First-principles data

clean InAs(110), surface As atom (bonded to 3 In, and to Zn of the adsorbate; 0.3 Å below the adsorbate-free surface's top heavy atom) beside the adsorbed product of the step ZnEt2 → ZnEt* + Et*, 0.64 nm⁻² coverage / r2SCAN ΔSCF on r2SCAN+rVV10 geometries (remark: its lab check passed, but had no case like this; its calibration, in a metal, may not carry over; the product may have lower forms) / As 3d5/2 core ionization energy (relative to the vacuum level of the surface with no adsorbate, calibrated using one experimental peak): 45.47 eV
clean In0.5Ga0.5As(110), surface As atom (bonded to 2 Ga and In, and to C of the adsorbate; 0.4 Å below the adsorbate-free surface's top heavy atom) beside intact adsorbed hexafluoroacetylacetone (enol), 0.69 nm⁻² coverage / PBEsol ΔSCF on r2SCAN+rVV10 geometries (remark: its lab check passed, but had no case like this; the alloy is an ordered stand-in; its calibration, in a metal, may not carry over) / As 3d5/2 core ionization energy (relative to the vacuum level of the surface with no adsorbate, calibrated using one experimental peak): 46.20 eV